Calculated properties

With RPA, on RPBE's structures, we obtain for the (10-10) surface of PtBa (space group P6_3/mmc) a H adsorption energy (RPA) of -0.44 eV.
With r2SCAN meta-GGA, we obtain for Zn3Rh4W (space group P4/mmm) a magnetic moment of 0.0 μB/atom.